DFT results

tetragonal ordered In0.8Al0.2As0.8Sb0.2 (space group I-4m2, tetragonal), cadmium at the aluminum position (Cd_Al), 1/5 substitution by r²SCAN+D3(BJ)-ATM (remark: doubtful: it includes the strain energy of another functional's geometry) → substitution energy E_sub 0.98 eV
orthorhombic BaCu4Se3 (space group Cmcm, orthorhombic), chlorine at the selenium position (Cl_Se) (6-fold site), 1/12 substitution by PBEsol → substitution energy E_sub 0.50 eV
Hf4NiSi (space group I422), Mn substituting for Ni, 1 in 4 by r2SCAN → substitution energy E_sub 1.18 eV
triclinic La5B2N4O2 (space group P-1, triclinic), chlorine at the oxygen position (Cl_O), 1/4 substitution by PBEsol → substitution energy E_sub 2.86 eV
MgPd3In3 (space group R-3m), Ag substituting for In, 1 in 12 by rev-vdW-DF2 (remark: doubtful: it includes the strain energy of another functional's geometry) → substitution energy E_sub 0.28 eV
galena (PbS), nickel at the lead position (Ni_Pb), 1/16 substitution by r²SCAN+rVV10 → substitution energy E_sub 1.63 eV
Sr2NiGe (space group R3m), Zn substituting for Ge, 1 in 7 by MS-PBEl (remark: doubtful: it includes the strain energy of another functional's geometry) → substitution energy E_sub 1.06 eV
triclinic ordered Bi2S0.5Te2.5 (space group P1, triclinic), tin at the bismuth position (Sn_Bi) (site 4 of 4), 1/12 substitution by LDA (remark: doubtful: it includes the strain energy of another functional's geometry) → substitution energy E_sub 0.03 eV
orthorhombic Sr2SnO4 (space group Cmce, orthorhombic), gallium at the tin position (Ga_Sn), 1/4 substitution by AM05 (remark: doubtful: it includes the strain energy of another functional's geometry) → substitution energy E_sub 1.64 eV
rock-salt InN (space group Fm-3m, cubic), gallium at the indium position (Ga_In), 1/16 substitution by PET-OMat-S (machine-learned potential) → substitution energy E_sub -0.13 eV
tetragonal ordered Hf0.5Zr0.5Ir3 (space group P4/mmm, tetragonal), titanium at the zirconium position (Ti_Zr), 1/4 substitution by OFR2 (remark: doubtful: it includes the strain energy of another functional's geometry) → substitution energy E_sub 0.19 eV
triclinic TaW (space group P-1, triclinic), molybdenum at the tantalum position (Mo_Ta) (site 3 of 4), 1/16 substitution by r2SCAN → substitution energy E_sub -0.42 eV
rhombohedral Sr2Pt6BSb (space group R-3m, rhombohedral), gallium at the boron position (Ga_B), 1/4 substitution by BEEF-vdW (remark: doubtful: it includes the strain energy of another functional's geometry) → substitution energy E_sub 1.10 eV
tetragonal Ta3W2 (space group I4/mmm, tetragonal), molybdenum at the tungsten position (Mo_W), 1/10 substitution by PET-MAD-S 1.6 (machine-learned potential) → substitution energy E_sub -0.22 eV
monoclinic YHOS (space group P21/m, monoclinic), magnesium at the yttrium position (Mg_Y), 1/8 substitution by r²SCAN+D3(BJ) (remark: doubtful: it includes the strain energy of another functional's geometry) → substitution energy E_sub 4.67 eV
Ca2RuZn3 (space group R-3m), Sr substituting for Ca, 1 in 8 by BEEF-vdW → substitution energy E_sub 0.42 eV